crystal	space group	system	theory	remark	result
the gas-phase dissociative electron attachment e⁻ + MoCpMe → MoCp⁻ + CH3	-	-	PBE0-D3(BJ)//ωB97X-D3(BJ)	not checked against measurements	thermochemical threshold at 0 K 2.02 eV
Re	P63/mmc	H in an interstitial position (H_i), lowest-energy site, H coordinated by 6 Re, relative to gas-phase H2	r2SCAN+rVV10 on rescaled r2SCAN geometries	-	heat of solution without zero-point correction 0.08 eV; ZPE-corrected solution energy (ZPE from r2SCAN) 0.11 eV